Computed values

Within DFT-PBEsol, Sc<sub>2</sub>MnPt<sub>9</sub> (P4/mmm, no. 123) is found to have a volume of 15.1 Å³ per atom.